According to hybrid DFT (HSE06), an As_O center in amorphous Hf–Si–O (16.7 at.% Hf, 16.7 at.% Si and 66.7 at.% O) (remark: this method missed its lab check; a learned potential made the glass) has a σ[ε_vert(+1→0) − E_VBM] over sites of 0.38 eV, a σ[ε_vert(0→+1) − E_VBM] over sites of 0.28 eV, a σ[ε_vert(0→-1) − E_VBM] over sites of 0.37 eV and a σ[ε_vert(-1→0) − E_VBM] over sites of 0.67 eV.
According to hybrid DFT (HSE06), interstitial Ni in amorphous Si2N2O (remark: this method missed its lab check in oxides; a learned potential made the glass) has a σ[ε_vert(+2→+1) − E_VBM] over sites of 0.39 eV and a σ[ε_vert(0→+1) − E_VBM] over sites of 0.63 eV.
At the hybrid DFT (HSE06) level, an Alᵢ center in amorphous Y–O (40 at.% Y and 60 at.% O) (remark: this method missed its lab check; a learned potential made the glass) shows a σ[ε_vert(+2→+3) − E_VBM] over sites of 0.50 eV and a σ[ε_vert(+1→+2) − E_VBM] over sites of 0.16 eV.
At the hybrid DFT (HSE06) level, interstitial Fe in amorphous Ta2O5 (remark: this method missed its lab check; a learned potential made the glass; only 3 of 6 sites gave a value) shows a σ[ε_vert(+4→+3) − E_VBM] over sites of 0.16 eV and a σ[ε_vert(0→+1) − E_VBM] over sites of 0.46 eV.
According to hybrid DFT (HSE06), a Tiᵢ center in amorphous Si–O (33.3 at.% Si and 66.7 at.% O) (remark: this method missed its lab check; a learned potential made the glass; HSE06 spreads holes too much in silica; only 3 of 6 sites gave a value) has a σ[ε_vert(+1→0) − E_VBM] over sites of 0.20 eV.
At the hybrid DFT (HSE06) level, a v_O center in amorphous La–Al–O (20 at.% La, 20 at.% Al and 60 at.% O) (remark: this method missed its lab check; a learned potential made the glass; only 3 of 6 sites gave a value) shows a σ[ε_vert(-2→-1) − E_VBM] over sites of 0.61 eV.
According to hybrid DFT (HSE06), interstitial Ru in amorphous Si3N4 (remark: this method missed its lab check in oxides; a learned potential made the glass) has a σ[ε_vert(+3→+2) − E_VBM] over sites of 0.35 eV, a σ[ε_vert(+2→+1) − E_VBM] over sites of 0.35 eV, a σ[ε_vert(+1→+2) − E_VBM] over sites of 0.32 eV, a σ[ε_vert(+1→0) − E_VBM] over sites of 0.48 eV and a σ[ε_vert(0→+1) − E_VBM] over sites of 0.52 eV.